Simulation summary

compound & space group & system & method & result \\
\hline
ZnCo2Mn & Fm-3m, no. 225 & - & DFT (LDA) & density of states within about 0.4 eV of the Fermi level 1.101 states/eV per atom; spin polarisation near the Fermi level 58.07 %; largest spin moment on one atom 2.192 μB; magnetocrystalline anisotropy (positive for an easy axis) 0.000 meV/atom; magnetocrystalline anisotropy per volume (positive for an easy axis) 0.000 MJ/m³; orbital moment of the most magnetic element 0.018 μB \\
Ti3AgCu4 & Pmm2 & In substituting for Ag, 1 in 4 & DFT-PBEsol & density of states within about 0.4 eV of the Fermi level 0.812 states/eV per atom \\
CaLaN4 & C2 & neutral La-on-Ca antisite, 24-atom cell & r2SCAN+SOC & density of states within about 0.4 eV of the Fermi level 0.455 states/eV per atom \\
L12 CrPt3 & Pm-3m & In substituting for Cr, 1 in 8 & LDA (VWN) & density of states within about 0.4 eV of the Fermi level 1.109 states/eV per atom; spin polarisation near the Fermi level 58.08 %; largest spin moment on one atom 2.659 μB \\
AlCuCoTa & P4mm, no. 99 & gold replacing cobalt (AuCo), 1 of 8 replaced & r2SCAN+rVV10 & density of states within about 0.4 eV of the Fermi level 0.591 states/eV per atom \\
Ga2CuTa & P4/mmm, no. 123 & germanium replacing gallium (GeGa), 1 of 16 replaced & optPBE-vdW & density of states within about 0.4 eV of the Fermi level 0.271 states/eV per atom \\
Ni2Pd2GeSi & P4mm, no. 99 & neutral antisite silicon on the palladium sublattice (SiPd) (next to 4 Ge, 4 Ni, 4 Pd and 1 Si), 24-atom supercell & DFT (r2SCAN) & density of states within about 0.4 eV of the Fermi level 0.339 states/eV per atom \\
Au5Cu3Sn8 & P-3m1 & - & DFT-PBEsol & density of states within about 0.4 eV of the Fermi level 0.348 states/eV per atom \\
CuIr2Sc4Mg & R-3m, no. 166 & neutral antisite copper on the iridium sublattice (CuIr), 32-atom supercell & EV93 & density of states within about 0.4 eV of the Fermi level 0.675 states/eV per atom \\
Cu3MgBa2Sb4 & C222, no. 21 & lithium replacing copper (LiCu) (4-fold site), 1 of 9 replaced & DFT-PBEsol & density of states within about 0.4 eV of the Fermi level 0.151 states/eV per atom \\
In2CuAu3 & P4mm, no. 99 & lead replacing indium (PbIn) (next to 6 Au and 4 Cu), 1 of 8 replaced & hybrid DFT (HSE06) & density of states within about 0.4 eV of the Fermi level 0.284 states/eV per atom \\
ZnZrSc2 & P4/mmm, no. 123 & - & DFT (r2SCAN) & density of states within about 0.4 eV of the Fermi level 0.968 states/eV per atom \\